We ran r²SCAN on LaTi2Ir2 (space group I4/mmm) and found that its abs(C$_{Q}$) for Ti is 23.2 MHz and its highest nuclear quadrupole resonance frequency of titanium is 4.98 MHz. We ran r²SCAN on tetragonal Sc$_{2}$NbRh$_{5}$B$_{2}$ (space group P4/mbm, No. 127) and found that its abs(C$_{Q}$) for Nb is 0.571 MHz, its highest nuclear quadrupole resonance frequency of niobium is 0.095 MHz, its electric field gradient V$_{zz}$ at B is -0.39 ×10²¹ V/m², its asymmetry parameter of the electric field gradient at B is 0.04, its abs(C$_{Q}$) for B is 0.386 MHz and its highest nuclear quadrupole resonance frequency of boron is 0.193 MHz. We ran r²SCAN on LaBi2RuO8 (space group Cmmm) and found that its abs(C$_{Q}$) for Bi is 313 MHz, its highest nuclear quadrupole resonance frequency of bismuth is 50.3 MHz, its electric field gradient V$_{zz}$ at Ru is 9.74 ×10²¹ V/m², its asymmetry parameter of the electric field gradient at Ru is 0.25, its abs(C$_{Q}$) for Ru is 108 MHz and its highest nuclear quadrupole resonance frequency of ruthenium is 32.1 MHz. When tetragonal La$_{2}$Ni$_{3}$PdGa$_{4}$ (space group P$\bar{4}$m2, No. 115) is calculated with r²SCAN, the abs(C$_{Q}$) for Pd is 145 MHz and the highest nuclear quadrupole resonance frequency of palladium is 43.6 MHz.